First-principles data

## CdPbSe₂Sn₂Te₂ (Pmmm, No. 47)
DFT-LDA results
formation energy: -0.3 eV/atom

## Ge₃Si₅Ti₂W₂ (P4mm, No. 99)
HSEsol results
theoretical band gap: 0.0 eV